First-principles data

With HSE06 hybrid DFT, we obtain for GaAl5P5As in Cm, No. 8 (+2% biaxial strain parallel to (001)) a calculated direct band gap of 2.501 eV.

With r2SCAN+D4, we obtain for KZn2BO3Cl2 in R32, No. 155 (+1.5% biaxial strain parallel to (0001)) a calculated direct band gap of 4.721 eV.

With r2SCAN meta-GGA, we obtain for Rb2SCl6 in Fm-3m a calculated direct band gap of 2.527 eV.

Calculations on ordered Mo0.5W0.5Se1.75S0.25 in Cm, No. 8 ([001] axis strained by -1.5%, remaining dimensions unchanged) with HSE06+D3(BJ) yield a calculated direct band gap of 1.585 eV.

Calculations on Cu2Ga2SeTe3 in C2 (-1.2% biaxial strain in the (001) plane) with PBEsol+D3(BJ) yield a calculated direct band gap of 0.275 eV.

With HSE06 hybrid DFT, we obtain for Al2SbBi in P-4m2, No. 115 a calculated direct band gap of 1.133 eV.

Calculations on ThOHI in R-3m, No. 166 with HSE06+D3(BJ) yield a calculated direct band gap of 4.299 eV.

With r2SCAN meta-GGA, we obtain for W3Te5Se in Cm, No. 8 (using the W3Te5S cell parameters) a calculated direct band gap of 1.276 eV.